First-principles data

Calculations on NH3 adsorbed on Mo(110) precovered with 1.7 acac per nm² (1.75 nm² cell, acac: acetylacetonate) with r2SCAN+rVV10//rev-vdW-DF2 (remark: the same calculation in rev-vdW-DF2 missed its lab check on clean surfaces; the search may have missed a lower arrangement of the layer; the clean surface's cell may differ in width) yield an adsorption energy penalty vs. the clean surface (positive = weaker binding) of 0.09 eV. Calculations on CH3OH/Ru(0001) precovered with p-cymene at a density of 0.6 nm⁻² (1.59 nm² cell, cymene: p-cymene) with optB88-vdW//rev-vdW-DF2 (remark: the same calculation in rev-vdW-DF2 missed its lab check on clean surfaces; the clean surface's cell may differ in width) yield an adsorption energy penalty vs. the clean surface (positive = weaker binding) of 0.06 eV.